First-principles data

| Formula | Space group | Theory | V/N [A^3/atom] |
|---|---|---|---|
| Ba4SrSn5O15 | P4/mmm | r2SCAN | 14 |